First-principles data

Task: estimate the optB88-vdW result for orthorhombic Cu4LiNi7 (Pmm2, No. 25) (remark: doubtful: it includes the strain energy of another functional's geometry).
Answer: E_f 0.01 eV atom⁻¹

Q: What does DFT-r2SCAN give for orthorhombic InScAu2S4 (P222_1, No. 17)?
A: The atomic volume is 24.5 A^3/atom.

Task: estimate the DFT (LDA) result for hexagonal BeNaAs (P6_3/mmc, No. 194) ((10-10) biaxial strain, ε = -2%).
Answer: strain energy E_s 5.469 meV atom⁻¹ and mean biaxial stress (tension positive) -2.578 GPa

Q: What does DFT-HSE06 give for orthorhombic AlAsO4 (C222_1, No. 20) ((001) biaxial strain, ε = -2%)?
A: The a-axis length is 7.161 Å, the lattice parameter b is 7.168 Å, the lattice parameter c is 7.270 Å, the crystal density is 2.953 g cm⁻³, the mean nearest-neighbour distance is 1.687 Å and the shortest O–neighbor distance in the first coordination shell is 1.675 Å.
As measured, unstrained AlAsO4 (trigonal, P3121) has a density of 3.36 g/cm³ (293 K, X-ray density).